First-principles data

We ran r2SCAN+rVV10 on Ca₇PbSe₆S₂ (space group P4/mmm, No. 123) and found that its modulus of rigidity is 37 GPa and its E-modulus is 90 GPa.
We ran r2SCAN meta-GGA on HfTi₂Mo₃C₆ (space group P6₃/mcm, No. 193) and found that its modulus of rigidity is 213 GPa and its E-modulus is 520 GPa.